DFT results

According to CCSD(T) with measured sublimation enthalpies, the reaction MoH2Cp2(g) + 4 CH3OH(g) → Mo(s) + 5 C2H4(g) + 4 HCHO(g) has a ΔH_rxn(298 K) of 3.64 eV.